Computed values

| Formula | System | Theory | Remark | ω_harm [cm-1] |
|---|---|---|---|---|
| SiO₂(101) (α-cristobalite, 4.9 single silanols/nm²) | band of the wag of NH2 bonded to Mo (one mode per cell) at the reacting site after the step O-MoOCl3* + NH3 → O-MoOCl2(NH2)* + HCl (earlier: MoOCl4 binds at O-H and loses Cl as HCl), simulation cell of 1.6 nm² | r2SCAN+rVV10 | such values missed their lab check in r2SCAN+rVV10; the product may have lower forms | 845 |